Within PBE+U, HfTiO4 in I-4m2 (at 10 GPa) is found to have a cell volume per atom of 13 A^3/atom. Within DFT (PBEsol), B1 caesium fluoride is found to have a computed band gap of 5.4 eV. In the lab, CsF (Fm-3m) shows a band gap of 10.0 eV. tetragonal Ba₃Cd₂Bi₃ in P4̄m2 was studied in DFT (PBE), where its electronic DOS in a window of about ±0.2 eV centered on the Fermi energy equals 0.363 states/eV per atom. trigonal TiSn₂SSe₅ in P3m1 (-1.5% uniaxial strain parallel to [112̄0]) was studied in PBE+D3(BJ), where its E_strained − E_unstrained equals 1.851 meV atom⁻¹ and its uniaxial stress σ (positive in tension) equals -1.605 GPa. Within DFT-LDA, cubic NaTaO3 in Pm-3m (+1% biaxial strain in the (001) plane) (remark: doubtful) is found to have a hole effective mass (harmonic mean over directions) of 1.604 m_e. Within DFT (PBEsol), orthorhombic tridymite (silicon dioxide) in C222₁ (+3% uniaxial strain parallel to [010]) is found to have an E_strained − E_unstrained of 2.697 meV atom⁻¹ and a uniaxial stress σ (positive in tension) of 1.980 GPa. rock-salt InAs in Fm-3m (+0.8% biaxial strain in the (111) plane) was studied in r2SCAN meta-GGA, where its lowest optical-branch frequency at the BZ center (negative for an imaginary mode) equals 109.5 cm-1. orthorhombic La₂AuGe₃Si₃ in Amm2 (under 4 GPa pressure) was studied in DFT (PBEsol), where its computed band gap equals 0.0 eV.